Formula & System & Functional & Remark & Lower limit of log10 of the uptake rate on W(110) over that on SiOCH (150 °C) & Upper limit of log10 of the uptake rate on W(110) over that on SiOCH (150 °C) \\
\hline
bare W(110) versus methylated amorphous SiO2 (a model of SiOCH), with 2.8 Si-CH3 and 1.4 OH per nm² & initial uptake of bis(ethylcyclopentadienyl)ruthenium after the inhibitor aniline (100 Pa; a full layer wherever it stays), precursor at 10 Pa & transition-state theory on r2SCAN+rVV10 (no better than guessing on published processes) & this method missed its lab check on sticking probabilities; first steps on ideal surfaces, not a film's selectivity; one patch of a glass that a learned potential made; the limits are for a further step that takes 1 s or no time; the slab may have a lower form; this approach missed its lab check on selectivity; uptake on SiOCH is rough; uptake on W(110) may be too high & 18.8 & 22.8 \\